First-principles data

Compound  Space group  Theory  Result
CsCu2PaSe4  Amm2, orthorhombic  r2SCAN  ρ_calc 5.59 g/cm^3; crystal binding energy relative to isolated atoms 4.25 eV atom⁻¹; density of states at the Fermi energy 0.309 per eV per atom
C3Mo2W  P6_3/mmc, hexagonal  r2SCAN  ρ_calc 10.79 g/cm^3; energy above the lowest-energy combination of other phases 188 meV/atom; crystal binding energy relative to isolated atoms 6.99 eV atom⁻¹; density of states at the Fermi energy 0.30 per eV per atom
BaHgSe2  Pnma, orthorhombic  r2SCAN+rVV10  ρ_calc 6.77 g/cm^3; energy above the lowest-energy combination of other phases 18 meV/atom; crystal binding energy relative to isolated atoms 3.44 eV atom⁻¹
C7Na2Ta6  R-3m, rhombohedral  r2SCAN  ρ_calc 10.45 g/cm^3; energy above the lowest-energy combination of other phases 148 meV/atom; crystal binding energy relative to isolated atoms 7.25 eV atom⁻¹; density of states at the Fermi energy 0.16 per eV per atom